Calculated properties

optB86b-vdW on r²SCAN geometries gives dissolved Be in OsAl in Pm-3m (rich limits set by the pure elements or spontaneous vacancies, ignoring other compounds) (remark: the same calculation in r2SCAN missed its lab check; this route is in doubt) an activation energy for Os-vacancy-mediated diffusion at equilibrium under Os-rich conditions, referenced to the most stable site of 4.23 eV, a Q (V_Al mechanism, equilibrium, Os-rich, from the most stable site) of 5.59 eV, a Q (V_Os mechanism, equilibrium, Al-rich, from the most stable site) of 3.09 eV and an activation energy for Al-vacancy-mediated diffusion at equilibrium under Al-rich conditions, referenced to the most stable site of 7.40 eV.